Crystal & Space group & System & Theory & Result \\
\hline
Y₅S₇ (001) & #12 & - & r2SCAN+rVV10 & surface energy 0.81 J/m² \\
Th₂Cu₂Sn (221) & #127 & - & DFT-r2SCAN & surface energy 1.26 J/m² \\
Pt₈Ga & #139 & - & DFT-r2SCAN & theoretical band gap 0.00 eV \\
Rb₁₆CuHg₇F₃₂ (110) & #47 & - & DFT-r2SCAN & surface energy 0.25 J/m² \\
calcium scandate & #62 & - & G₀W₀@r2SCAN & theoretical excess of the least direct gap over the band gap by G0W0 with spin-orbit coupling 0.00 eV \\
weberite strontium pyroantimonate & - & - & DFT-HSE06 & theoretical least direct gap 3.67 eV \\
Sr₂₄PaV₁₅O₆₄ & #160 & - & DFT-r2SCAN & net moment 0.00 μB per atom \\
BaHo2Te4 & Pnma & (001) surface & r2SCAN+rVV10 & surface energy 0.65 J/m² \\